Calculated properties

TPSS gives rock-salt BaSe (Fm-3m) a calculated energy gap of 1.93 eV. In experiments on it, the band gap is 3.42 eV (NaCl type, single crystal, 2 K, indirect, X conduction band to Γ valence band).

DFT (r2SCAN) gives the (100) surface of SrPtGe3 (I4mm) (9.0 Å film) a calculated energy gap of 0.00 eV. As measured, bulk SrPtGe3 (BaNiSn3 type, I4mm) has a band gap of 0 eV (a metal, no gap).

DFT-PBE predicts that the (1 0 0) facet of RhCuAl<sub>4</sub> (No. 97) (9.1 Å thin film) has a calculated energy gap of 0.00 eV.

DFT (r2SCAN) predicts that the (1 1 0) facet of zinc-blende gallium(III) nitride (No. 216) (6.4 Å thin film) has a calculated energy gap of 1.85 eV. Measurements on bulk GaN (zincblende, F-43m) find a band gap of 3.23 eV (direct, modulated photoreflectance).